DFT results

α-cristobalite SiO2(101) surface with 4.9 single silanol groups per nm², gain peak (mostly the O-H stretch of OH bonded to Si) in the infrared difference spectrum (after less before, reacting groups only, field normal to the surface, 20 cm-1 line width) of the step O-HfBr3* + H2O → O-HfBr2(OH)* + HBr (earlier: HfBr4 binds at O-H and loses Br as HBr), 1.6 nm² surface cell by r2SCAN+rVV10 (remark: not checked against measurements; the product may have lower forms) -> infrared intensity gained (per cell, as that of one line of the same height) 16 km/mol